compound  space group  system  theory  remark  result
Mg atom dissolved interstitially in amorphous Ta4N5  -  relaxation started from the biggest holes in the network, averaged over sites  r2SCAN meta-GGA  not checked against measurements; a learned potential made the glass; the glass settled further at some sites; an estimate, as the glass settled further at some sites  formation energy in the Mg-rich limit (bulk Mg reference) -0.18 eV
Ni2Al3  P-3m1  Mo on Ni's site  r2SCAN meta-GGA  -  partial charge on molybdenum from Bader analysis -3.10 e; Mo site moment, m(Mo) 0 μB; defect relaxation volume 11.8 Å3; d_min(Mo-Al) 2.50 Å; d_min(Mo-Ni) 2.71 Å
NbB2  No. 191  In_i diffusion  r2SCAN meta-GGA  not checked against measurements; the ideal crystal is unstable in this method  activation energy for migration within the (001) plane 2.56 eV; E_m (3D), upper bound 4.76 eV; formation energy of the highest transition state for In migration, referenced to bulk In 14.67 eV; energy cost of the true interstitial over the most stable form, where it replaces a host atom on its site 1.91 eV; interstitial migration energy E_m along a path that never takes a substitutional site 2.85 eV
extra Ga atom in densified amorphous SiO2  -  charge state q = +1, arithmetic mean over cells  r2SCAN meta-GGA  the glass is a bond-switching model  QTAIM charge of Ga at the transition state of migration 0.84 e; net spin moment at the transition state of migration 0.0 μB; closest-atom distance from Ga in the transition-state configuration for migration 2.20 Å; E_strain of the glass (transition state of migration) 0.86 eV
O vacancy with 2 neighboring O replaced by 2 N, near the a-SiO2/a-InGaZnO4 interface  -  depth in a-InGaZnO4 = 0.8 Å, relative to interface 1  HSE06 hybrid DFT  one site in one model; a metastable level; involves a charge at which two N have bonded as N2 or its anion; includes a wider rearrangement of the stack; an unsure charge correction; this method missed its lab check  (+6/+5) charge transition level above the a-InGaZnO4 VBM 2.21 eV; (+3/+2) charge transition level above the a-InGaZnO4 VBM 2.05 eV
reaction ScCp2Cl* → ScCpCl* + (Cp)* on Al/Sc-terminated Al3Sc(111) precovered with 3.4 CH3CH(CH2)CH3 per nm²  -  cell cross-section 2.03 nm^2  optB88-vdW//rev-vdW-DF2  the same calculation in rev-vdW-DF2 missed its lab check on clean surfaces' barriers; DFT didn't follow the whole path  activation barrier relative to the adsorbed reactant 2.61 eV; energy of the activated complex relative to the reactant in the gas phase 1.82 eV
HfSiO4 in the amorphous state  -  reaction Si-O + HBr → Si-Br + H-O of one molecule with one Si-O bond, one 1.6 Å bond screened for low saddle-point and product energies, nearest neighbours 4 O for the attacked Si and 2 Si for the leaving O, whose bond angle is 130°  rev-vdW-DF2 on r²SCAN+rVV10 geometries  the same calculation in r2SCAN+rVV10 missed its lab check on reaction energies; a learned potential made the glass; the search is unsure in glasses with a metal; the attacked bond doesn't fully break  reaction energy relative to the gas-phase molecule and the pristine glass (negative = exothermic) -0.31 eV
amorphous Si2N2O with NH2, OH and NH at 1.7, 3.4 and 3.4 per nm² respectively  -  recoil ejection of H from the surface, hydrogen at the very top of the slab, attached through 1 H–N bond, recoiling perpendicularly outward, 0 K, 1.18 nm² cell  r2SCAN meta-GGA  not checked against measurements; a learned potential made the glass  energy cost of removing a neutral hydrogen atom with all atomic positions fixed 5.05 eV
cadmium-doped ZnO, hexagonal BN-like polymorph with planarity enforced, 8.33% cation-site doping  -  ε_xx = ε_yy = 0% referred to the wurtzite phase's (0001) plane, one SQS realization, Zn44Cd4O48  DFT-LDA  not checked against measurements  lattice constant a 3.218 Å; unit-cell parameter c 4.829 Å
Si–Ge bond cleavage in Si(GeH3)(OH)F-GeH3 (a cluster model of SiGe) by HF2⁻ in aqueous solution  -  microsolvated by 3 extra waters, 1 mol/L etchant, associative route  r²SCAN-D4/SMD//B3LYP-D4  this method missed its lab check  complexation free energy at 25 °C (reactant complex minus separated reactants) 11.1 kJ/mol; Gibbs free energy change at 25 °C from the separated reactants to transition state 1 (Si-F bond-forming step) 21.5 kJ/mol; free-energy difference at 25 °C (first intermediate, an adduct, minus separated reactants) 2.7 kJ/mol; Gibbs free energy of the second intermediate (bond cleaved, new group on the central atom) relative to the separated reactants at 25 °C 16.8 kJ/mol; ΔG‡ for H transfer via TS3 measured from the separated reactants at 25 °C 10.9 kJ/mol; G(product complex) − G(separated reactants) at 25 °C -107.3 kJ/mol
adsorbate-free Ni(111) surface  -  ordered monolayer of the phosphonic acid C18H39O3P (R-PO(OH)2 → RPO3H* + ½ H2, R = octadecyl), coverage 4.81 molecules nm⁻², 1 per surface cell  BEEF-vdW on rev-vdW-DF2 geometries  not checked against measurements  reaction energy per molecule relative to the uncoated surface and gas-phase molecules (negative = favorable) -2.08 eV; WF of the uncoated surface 5.27 eV
elementary step SiHF2* → SiF2* + H* on the Si-terminated ZrSi2(021) surface, axes c < a < b  -  -  rev-vdW-DF2  not checked against measurements  ΔE_r (each adsorbed species calculated separately) -0.37 eV
the second transition state in the aqueous cleavage of the Si-Si bond of SiF3-SiF3 (a cluster model of silicon) by water  -  3 further explicit waters, in pure water, associative path; at this point: Si-O breaks and H transfer  ωB97M-V/SMD//B3LYP-D4  -  Si–Si(leaving group) Wiberg bond index 0.80; q_IAO(central Si) 1.61 e; IAO-derived partial atomic charge on the Si being displaced 1.54 e
a single Na adatom on bare Si(100), with buckled dimers (p(2×2))  -  -  transition-state theory on HSE06//r²SCAN+rVV10 with r²SCAN+rVV10's prefactor  the same calculation in r2SCAN+rVV10 missed its lab check on barriers; probably depends on the cell's size; may depend on the cell and k-mesh  hop frequency per pathway in the second easiest direction at 25 °C 3.5e+07 s⁻¹; hop frequency per pathway in the second easiest direction at 100 °C 2.9e+08 s⁻¹; hop frequency per pathway in the second easiest direction at 250 °C 3.2e+09 s⁻¹; hop frequency per pathway in the second easiest direction at 400 °C 1.2e+10 s⁻¹
silicon-rich hydrogenated amorphous silicon nitride (SiN:H) with 13% H (modelled as Si52N56H16)  -  reaction Si-H + HBr → Si-Br + H2 of one molecule with one Si-H bond, at one 1.5 Å bond picked for a low transition state and for a low product, with the attacked Si bonded to 1 H, 2 N and 1 Si, and the leaving H to 1 Si, in the product  r²SCAN+rVV10  the glass is a bond-switching model  Si–Br_mol distance at the attacked Si 2.31 Å
P-3m1 hexagonal La2O3 (01-11) film, free-standing, 6 cation layers  -  1 × (O → 2 Cl) on every face per 55 Å² cell, 2×1 surface cell, indices w.r.t. the 3.9 × 3.9 × 6.1 Å cell  PBEsol on r²SCAN+rVV10 geometries  not checked against measurements  surface energy γ (mean of both faces, relative to the crystal and free HCl and H2O at 0 K) -0.1 J m-2; energy relative to the bulk hexagonal (P-3m1) phase and free HCl and H2O at 0 K -38.3 meV per cation; ΔE per O → 2 Cl exchange vs. the bare slab (HCl in, H2O out, negative if favorable) -2.920 eV; magnitude of the vacuum potential step across the slab 0.00 eV
a-InGaZnO4 model prepared by cooling at 3 K/ps  -  Ga atom (bonded to 5 O; 3.37 Å from the defect) at an O vacancy with one H 2.2 Å away (charge -1; as H on metal; the missing O was bonded to 1 In, 1 Ga and 2 Zn; the metals nearest to the vacant site are Ga at 1.7 Å, Zn at 1.8 Å, Zn at 2.3 Å, In at 2.4 Å and Zn at 2.9 Å)  r2SCAN meta-GGA  not checked against measurements; a learned potential made the glass; metals trap two of the electrons, and in HSE06 such forms are almost never as stable as charge +1; without the cell's charged background, about 0.2 eV higher per unit of positive charge; with the core hole its sign may differ  ΔE_B(Ga 1s, initial state) with respect to the pristine-film Ga average -0.15 eV; initial-state Ga 1s core-level binding energy shift relative to the same atom in the defect-free structure -0.22 eV
Pt(MeCp)Me3 adsorbed on hydroxylated monoclinic HfO2(001), with 7.6 bridging OH per nm²  -  coverage 0.95 per nm², intact  r²SCAN+rVV10  not checked against measurements  E_ads (negative for stable adsorption) -0.86 eV
(CH3)2NNH2* dissociation to CH3N(CH2)NH2* + H* on NH/Ru(0001) with 9.8 NH species/nm²  -  cell cross-section 1.02 nm^2  r²SCAN+rVV10//rev-vdW-DF2  the same calculation in rev-vdW-DF2 missed its lab check on clean surfaces' barriers; the layer rearranges into a higher form than its reference, and a lower one may exist  activation barrier relative to the adsorbed reactant 0.84 eV; energy of the activated complex relative to the reactant in the gas phase 0.10 eV
amorphous oxide with a metal composition of In:Ga:Zn = 1:4:1  -  Zn atom (bonded to 4 O; 3.83 Å from the defect) at an O vacancy (charge 0; the missing O was bonded to 3 Ga and 1 Zn; nearest metals Ga at 1.4 Å, Ga at 1.8 Å, Ga at 2.4 Å, Zn at 2.5 Å and Ga at 3.7 Å)  r2SCAN meta-GGA  not checked against measurements; a learned potential made the glass; with the core hole its sign may differ  ΔE_B(Zn 1s, initial state) with respect to the pristine-film Zn average 0.20 eV; initial-state Zn 1s core-level binding energy shift relative to the same atom in the defect-free structure -0.05 eV
the reaction H2* → 2 H* on Mo(321) precovered with 3.6 N(CH3)2 per nm²  -  1.11 nm² cell  harmonic transition-state theory on RPBE//rev-vdW-DF2  -  300 °C reverse rate constant per site at unit coverages, log10(k/s⁻¹) 2.3; log10 of the reactive sticking probability at 300 °C, assuming no blocking by the layer -1.4
amorphous Ta2O5 with 4.7 OH groups/nm²  -  surface O atom (bonded to 2 Ta, and to Mo of the adsorbate; 2.9 Å below the adsorbate-free surface's top heavy atom) beside intact adsorbed MoO2Cl2, surface coverage 0.79 nm⁻²  r²SCAN+rVV10  one small patch, and a learned potential made the glass; the surface is metastable, as it has a lower form  distance from O to its nearest bonded Ta neighbour 1.93 Å; distance from O to its farthest bonded Ta neighbor 2.05 Å; oxygen–molybdenum bond distance to the adsorbate 2.39 Å
indium gallium oxide (amorphous, 1 In per 5 Ga)  -  O atom (bonded to 3 Ga; 2.66 Å from the defect) at interstitial H (charge -1; as H on metal; nearest metals Ga at 1.6 Å, Ga at 2.3 Å, Ga at 2.4 Å, Ga at 2.9 Å and In at 3.2 Å)  r2SCAN meta-GGA  such values missed their lab check; a learned potential made the glass; usually not the lowest form at this charge  ¹⁷O quadrupolar coupling constant C_Q 7.19 MHz; electric-field-gradient (EFG) asymmetry η 0.33
cluster of 6 Bi atoms on the bare InP(110) surface  -  most stable structure located, not reacted with the substrate  rev-vdW-DF2  the same calculation in r2SCAN+rVV10 missed its lab check; may include a change of the surface itself  E_(N−1) + E_1 − E_N (adsorbed clusters and isolated adatom) 1.06 eV
hydroxylated α-Al2O3(0001), with 15.3 bridging OH per nm²  -  reaction O-H* + (O)2Zr(C5H5)(NMe2)* → (O)3Zr(C5H5)* + HNMe2 (later ligand exchange; following O-H* + ZrCp(NMe2)3 → O-Zr(C5H5)(NMe2)2* + HNMe2 and then O-H* + O-Zr(C5H5)(NMe2)2* → (O)2Zr(C5H5)(NMe2)* + HNMe2; the grafted Zr is bonded to three O of the surface), slab area 1.37 nm² per cell  RPBE//r²SCAN+rVV10  r2SCAN+rVV10 missed its lab check on barriers; a higher saddle may lie on the way; the proton has already passed before the step; the saddle may be that of another motion; the starting fragment isn't quite the equation's  E_a 0.34 eV; reverse barrier height measured from the adsorbed product state 0.21 eV; overall barrier for reaction and desorption, taken as the largest uphill energy difference from any earlier to any later state 0.34 eV
gas-phase formation of Sn(NH2)3Cl and HCl from Sn(NH2)2Cl2 and NH3 by protonolysis  -  -  ωB97X-D3(BJ)  -  S(products) − S(reactants) at 298 K and 1 bar -3.4 J/(mol K); ΔZPE of reaction -9.0 kJ/mol
indium zinc oxide (amorphous, 1 In per 1 Zn)  -  In atom (with a share of the trapped electrons; neighbours O at 2.23, 2.27, 2.29 and 2.31 Å; nearest metal Zn at 2.93 Å; 1.93 Å from the defect) at an O vacancy with one H 2.3 Å away (charge -1; as H on metal; the missing O was bonded to 1 In and 3 Zn; the metals nearest to the vacant site are In at 1.9 Å, Zn at 2.0 Å, Zn at 2.2 Å, Zn at 2.2 Å and In at 3.0 Å)  LAK ΔSCF on r²SCAN geometries  not checked against measurements; a learned potential made the glass; it may ionize in a larger cell; metals trap two of the electrons, and in HSE06 such forms are almost never as stable as charge +1; without the cell's charged background, about 0.2 eV higher per unit of positive charge  In 3d BE shift vs. mean In BE of the defect-free film -0.55 eV
Ir(111) slab with a p(2×2) array of O adatoms in threefold fcc positions (¼ monolayer)  -  N atom (in C3CoNO4; bonded to O and Co, and to Ir of the surface) of reacted Co(CO)3(NO) (split into C2CoNO3 (on Ir) and CO (on Ir and O)), surface coverage 0.98 nm⁻²  PBEsol ΔSCF on r²SCAN+rVV10 geometries  its lab check passed, but had no case like this; other products may be lower  binding energy of the N 1s photoemission line (zero at the Fermi level, calibrated using one measured line) 400.23 eV
BN  F-43m  C on B's site next to Mg on B's site, charge -1, spin 1/2, about C1 symmetry, nucleus: B with 4 N at 1.54 to 1.57 Å, 2.31 Å from the atom with the most spin  r²SCAN on HSE06 geometries  this charge is never the stable one  ¹¹B nuclear quadrupole coupling eQV_zz/h 0.30 MHz; Voronoi spin population of the atom 0.021 electrons
single molybdenum adatom at the B-type step edge, with its triangular microfacet, on cobalt (0001)  -  -  transition-state theory on r²SCAN+rVV10 with RPBE's prefactor  this method missed its lab check on barriers  terrace site-to-site jump frequency per path at 25 °C 3e+08 s⁻¹; terrace site-to-site jump frequency per path at 100 °C 1.9e+09 s⁻¹; terrace site-to-site jump frequency per path at 250 °C 1.6e+10 s⁻¹; terrace site-to-site jump frequency per path at 400 °C 5.2e+10 s⁻¹
one additional Ar atom incorporated in an amorphous WSi2 matrix  -  zero-point energy omitted, average of the model structures  PBEsol on rescaled r²SCAN geometries  not checked against measurements; a cell of the glass isn't fully settled; the settled glass's own saddles weren't calculated, which makes the barrier unsure; the chain of hops may not join up in DFT; for H in metallic glasses such barriers are mostly above the measured ones; a learned potential made the glass  permeation barrier per Ar atom with respect to Ar gas 8.78 eV
orthorhombic (Pca2_1) HfO2(001) ferroelectric capacitor with Mo(110) electrodes at zero bias  -  8 cation planes thick, bcc Mo strained to fit the film, abrupt single-domain model, polarization counted from cubic fluorite, with 1/2 O added for each outermost cation at its top interface, polarized toward the top interface  r²SCAN+rVV10  not checked against measurements  through-thickness electric field in the film (positive along P, negative against it) -1.0 MV/cm